DFT results

CdIn2SiAs4 [I-42m, no. 121] was studied in r2SCAN+rVV10, where its bulk modulus K equals 65 GPa.
Within r2SCAN+rVV10, SrCu2Ga3 [Cmcm, no. 63] is found to have a bulk modulus K of 82 GPa.
Within r2SCAN+rVV10, YSbS3 [P2_1/c, no. 14] is found to have a bulk modulus K of 25 GPa.
Within r²SCAN, ScNiSn [P-62m, no. 189] is found to have a bulk modulus K of 115 GPa.
Li2IrAl [F-43m, no. 216] was studied in GGA-PBEsol, where its bulk modulus K equals 102 GPa.
Within r²SCAN, Co2TiSi [Fm-3m, no. 225] is found to have a bulk modulus K of 218 GPa.
CaIn2F8 [C2/m] was studied in r2SCAN+rVV10, where its bulk modulus K equals 69 GPa.
Within r²SCAN, Nd3HoZr4O14 [R-3m, no. 166] is found to have a bulk modulus K of 177 GPa.
Ag16Ta15MoO48 [P1, no. 1] was studied in r²SCAN, where its bulk modulus K equals 186 GPa.
Ba11In6O3 [I4/mcm, no. 140] was studied in r²SCAN, where its bulk modulus K equals 33 GPa.
4H hexagonal perovskite BaRhO3 was studied in r²SCAN, where its bulk modulus K equals 123 GPa.
Within r2SCAN+rVV10, ordered Mg0.2Hg0.8Se [I-4, no. 82] is found to have a bulk modulus K of 52 GPa.
ReAl6 [Cmcm] was studied in r²SCAN, where its bulk modulus K equals 122 GPa.
Within r²SCAN, HfNbC [Imma, no. 74] is found to have a bulk modulus K of 179 GPa.
ErMgAu [P-62m, no. 189] was studied in r²SCAN, where its bulk modulus K equals 81 GPa.
CuInGeSe4 [I-4] was studied in r²SCAN, where its bulk modulus K equals 41 GPa.
Within r2SCAN+rVV10, Cr2F5 [C2/c, no. 15] is found to have a bulk modulus K of 54 GPa.
Cu2MgSiSe4 [Pmn2_1, no. 31] was studied in r2SCAN+rVV10, where its bulk modulus K equals 68 GPa.
Hf2ZrN2 [R-3m, no. 166] was studied in DFT-LDA, where its bulk modulus K equals 223 GPa.
LiInCr4S8 [F-43m, no. 216] was studied in r2SCAN+U, where its bulk modulus K equals 77 GPa.
YRhGa [Pnma, no. 62] was studied in r²SCAN, where its bulk modulus K equals 118 GPa.
Within r²SCAN, Lu2BiO2 [I4/mmm, no. 139] is found to have a bulk modulus K of 81 GPa.
Within r²SCAN, Ga [Cmce, no. 64] is found to have a bulk modulus K of 64 GPa. When it is measured, the bulk modulus is 56.9 GPa (pseudotetragonal, 273 K).
Within r²SCAN, Zr4NbC5 [C2/m, no. 12] is found to have a bulk modulus K of 246 GPa.